DFT results

| Formula | Symmetry | System | lab value | Functional | Result |
|---|---|---|---|---|---|
| Ba2CaB2O6 | C2/m | (100) surface, 8.4 Å film | - | DFT (PBEsol) | E_vac − E_CBM 1.13 eV |
| Al5GaAs6 | P31m | (10-10) surface, 6.1 Å film | - | HSE06@PBE | IP 5.83 eV |
| Co | Fm-3m | (001) surface, 12.1 Å film | Co (fcc, Fm-3m): work function 5 eV | DFT (PBEsol) | work function φ 4.79 eV |
| ordered W0.75Mo0.25S2 | No. 44 | neutral vacancy on the S sublattice (site 3 of 4), 24-atom supercell, elemental reference states | - | PBE+D3(BJ) | defect formation enthalpy ΔHf 3.45 eV |